Computed values

- K₂SiAs₂ (Ibam): r2SCAN with independent particles and r2SCAN's gap, where absorption reaches 1 per μm (remark: by direct transitions alone, 0.49 eV above the indirect gap) photon energy at α = 1 × 10⁴ cm⁻¹ 1.82 eV
- defect chalcopyrite HgAl₂Se₄ (I4̄): r2SCAN+rVV10 with independent particles and HSE06's gap, where absorption reaches 1 per μm photon energy at α = 1 × 10⁴ cm⁻¹ 2.49 eV
- LiSbO₂ (C2/c): r2SCAN+rVV10 with independent particles and HSE06's gap, where absorption reaches 1 per μm (remark: by direct transitions alone, 0.32 eV above the indirect gap) photon energy at α = 1 × 10⁴ cm⁻¹ 3.17 eV
- Sr(N₃)Cl (P2₁/m), gap: HSE06, wavelength: 589, thickness: 500: r2SCAN+rVV10 with independent particles and HSE06's gap, where absorption reaches 1 per μm (remark: by direct transitions alone, 0.21 eV above the indirect gap) photon energy at α = 1 × 10⁴ cm⁻¹ 5.78 eV
- AgCd2AlSe4 (I-42m): r2SCAN+rVV10 with independent particles and HSE06's gap, where absorption reaches 1 per μm photon energy at α = 1 × 10⁴ cm⁻¹ 1.99 eV
- LaOBr₃ (P2₁): r2SCAN+rVV10 with independent particles and HSE06's gap, where absorption reaches 1 per μm (remark: 0.43 eV above the gap) photon energy at α = 1 × 10⁴ cm⁻¹ 3.21 eV
- HfSnTe₄ (Pmn2₁): r2SCAN+rVV10 with independent particles and r2SCAN+rVV10's gap, where absorption reaches 1 per μm (remark: by direct transitions alone, 0.38 eV above the indirect gap) photon energy at α = 1 × 10⁴ cm⁻¹ 0.91 eV
- SnSeS (P2/m): r2SCAN+rVV10 with independent particles and r2SCAN+rVV10's gap, where absorption reaches 1 per μm (remark: by direct transitions alone, 0.63 eV above the indirect gap) photon energy at α = 1 × 10⁴ cm⁻¹ 1.70 eV
- Sn2(BO3)Br (P321), gap: HSE06, wavelength: 589, thickness: 500: r2SCAN+rVV10 with independent particles and HSE06's gap, where absorption reaches 1 per μm (remark: by direct transitions alone, 0.23 eV above the indirect gap) photon energy at α = 1 × 10⁴ cm⁻¹ 3.50 eV
- KCuZrSe₃ (Cmcm): r2SCAN+rVV10 with independent particles and HSE06's gap, where absorption reaches 1 per μm photon energy at α = 1 × 10⁴ cm⁻¹ 1.04 eV
- Br4Cl3F (Amm2): r2SCAN+rVV10 with independent particles and HSE06's gap, where absorption reaches 1 per μm (remark: by direct transitions alone, 0.18 eV above the indirect gap) photon energy at α = 1 × 10⁴ cm⁻¹ 2.98 eV
- RaTeI (Pnma): r2SCAN+rVV10 with independent particles and HSE06's gap, where absorption reaches 1 per μm (remark: by direct transitions alone, 0.58 eV above the indirect gap) photon energy at α = 1 × 10⁴ cm⁻¹ 1.86 eV
- delafossite CuGaO2 (R-3m), gap: HSE06, wavelength: 589, thickness: 500: r2SCAN with independent particles and HSE06's gap, where absorption reaches 1 per μm (remark: by direct transitions alone, 2.00 eV above the indirect gap) photon energy at α = 1 × 10⁴ cm⁻¹ 4.45 eV
- rhombohedral LaAlO3 (R-3c): an independent-particle absorption spectrum (r2SCAN, shifted to HSE06's gap) (remark: by direct transitions alone, 0.50 eV above the indirect gap) photon energy at α = 1 × 10⁴ cm⁻¹ 5.81 eV
- Li2Sr2As2Te (R-3m), gap: own, wavelength: 589, thickness: 500: PBE with independent particles and PBE's gap, where absorption reaches 1 per μm photon energy at α = 1 × 10⁴ cm⁻¹ 0.91 eV
- Zn₃BeTe₄ (P4̄3m): r2SCAN+rVV10 with independent particles and r2SCAN+rVV10's gap, where absorption reaches 1 per μm (remark: by direct transitions alone, 0.10 eV above the indirect gap) photon energy at α = 1 × 10⁴ cm⁻¹ 2.39 eV
- Sr₂PdO₃ (Immm): r2SCAN with independent particles and r2SCAN's gap, where absorption reaches 1 per μm (remark: by direct transitions alone, 1.56 eV above the indirect gap) photon energy at α = 1 × 10⁴ cm⁻¹ 2.14 eV
- ilmenite CdSnO3 (R-3): r2SCAN with independent particles and r2SCAN's gap, where absorption reaches 1 per μm (remark: by direct transitions alone, 0.54 eV above the indirect gap) photon energy at α = 1 × 10⁴ cm⁻¹ 2.34 eV
- YInP2 (P3m1), gap: HSE06, wavelength: 589, thickness: 500: r2SCAN+rVV10 with independent particles and HSE06's gap, where absorption reaches 1 per μm (remark: by direct transitions alone, 0.37 eV above the indirect gap) photon energy at α = 1 × 10⁴ cm⁻¹ 1.71 eV
- LiTi₆Nb₃O₂₀ (Cmm2): r2SCAN with independent particles and HSE06's gap, where absorption reaches 1 per μm (remark: by direct transitions alone, 0.56 eV above the indirect gap) photon energy at α = 1 × 10⁴ cm⁻¹ 3.98 eV
- Cu₂ZnSnS₄ (Pmn2₁): r2SCAN+rVV10 with independent particles and HSE06's gap, where absorption reaches 1 per μm photon energy at α = 1 × 10⁴ cm⁻¹ 1.32 eV
- Ge₂Sb₂Te₅ (R3̄m): r2SCAN+D4 with independent particles and r2SCAN+D4's gap, where absorption reaches 1 per μm (remark: by direct transitions alone, 0.12 eV above the indirect gap) photon energy at α = 1 × 10⁴ cm⁻¹ 0.52 eV
- GeTe₂ (I4̄2d): r2SCAN+rVV10 with independent particles and r2SCAN+rVV10's gap, where absorption reaches 1 per μm (remark: by direct transitions alone, 0.94 eV above the indirect gap) photon energy at α = 1 × 10⁴ cm⁻¹ 1.34 eV
- LuCdCCl (P3̄m1), gap: own, wavelength: 589, thickness: 500: r2SCAN+rVV10 with independent particles and r2SCAN+rVV10's gap, where absorption reaches 1 per μm photon energy at α = 1 × 10⁴ cm⁻¹ 1.80 eV